First-principles data

| Compound | Symmetry | Case | Functional | Remark | Result |
|---|---|---|---|---|---|
| bare monoclinic HfO2(001) | - | ordered monolayer of the thiol C10H5F17S (R-SH → RS* + H*, R = 1H,1H,2H,2H-perfluorodecyl, H* on a surface anion), 3.79 molecules per nm², 1 per cell | BEEF-vdW on rev-vdW-DF2 geometries | this kind of calculation missed its lab check; such changes were mostly too negative | change in work function on coating (the step in the vacuum level, with no band bending) 0.46 eV |
| oxygen interstitial (O_i) in a-In-Ga-Zn-O with In:Ga:Zn = 3:1:1 | - | at a site where it rests at charge 0 as a peroxide ion, with O bonded to In at 2.19 Å, In at 2.25 Å, and O bonded to Zn at 2.05 Å, In at 2.23 Å, Fermi level at the conduction band minimum, against ½O2 | r2SCAN | a learned potential made the glass; not checked against measurements, and a related check on crystals missed; one site in one model | formation energy (charge 0) 0.72 eV |
| zincblende AsGa | F-43m | carbon in an interstitial position, charge +1, spin 1/2, about C2v symmetry, nucleus: Ga with 4 As at 2.44 to 2.45 Å, 6.21 Å from the atom with the most spin, mean of 2 alike | DD-PBE0 on HSE06 geometries | - | net spin on the atom (in its Voronoi cell) 0.002 electrons |
| Ru | P6_3/mmc | freestanding 1.07 nm thick membrane with (0001) surface orientation, made, 5 atomic layers, with 7.9 Cl atoms/nm² adsorbed in an ordered layer on the top face | r2SCAN | - | relaxed interlayer spacing (layers 1 and 2 from the top) 2.056 Å; relaxed interlayer spacing (layers 2 and 3 from the top) 2.158 Å; relaxed interlayer spacing (layers 3 and 4 from the top) 2.148 Å |
| transfer of CH3 from adsorbed Si(CH3)2(OC(CH3)(CHC(CH3)(O))) to the Mo(110) surface to leave adsorbed Si(CH3)(OC(CH3)(CHC(CH3)(O))) | - | - | r²SCAN+rVV10//rev-vdW-DF2 | not checked against measurements | reaction energy (each species adsorbed separately) -0.47 eV |
| reaction 1/2 [RhCl(CO)2]2(g) + 2 SiH2I2(g) → RhSi(s) + SiI4(g) + 2 CO(g) + 3/2 H2(g) + HCl(g) | - | - | CCSD(T) with measured sublimation enthalpies and rev-vdW-DF2's formation energy of the solid | - | reaction enthalpy at 298 K -0.99 eV |
| dehydrated a-SiO2 (strained, exposed Si sites, 1.4 free OH nm⁻²) | - | reacted GaMe3 (split into C2H6Ga (on O) and CH3 (on Si)), coverage 0.69 per nm² | r²SCAN on r²SCAN+rVV10 geometries | one small patch, and a learned potential made the glass; the surface is metastable, as it has a lower form; other products may be lower | shift of the vacuum level by the adsorbate (relative to the adsorbate-free surface) -0.61 eV |
| chlorine incorporated on the ruthenium sublattice at the Σ5 (210) symmetric tilt grain boundary about [001] in CsCl-type RuAl | - | 0.84 solute atoms per nm² | PBEsol | not checked against measurements | segregation energy from the same sort of site in bulk RuAl (negative if bound) (most stable site) -1.45 eV |